When GaPt2SiZn4 (P-6m2, hexagonal) is calculated with DFT (r2SCAN), the volume per atom is 15.3 Å^3/atom.
We ran PET-OMat-S (machine-learned potential) on BiCa2MgN (P4/mmm, tetragonal) and found that its bulk modulus K is 58 GPa.
We ran DFT (r2SCAN) on Mg3HgTe4 (P-43m) (at 6 GPa) and found that its volume per atom is 30.3 Å^3/atom.
When BaSi2Zn2 (P-3m1, trigonal) is calculated with PET-OMat-S (machine-learned potential), the frequency of the lowest Γ-point optical mode (negative values denote imaginary frequencies) is 43.93 1/cm.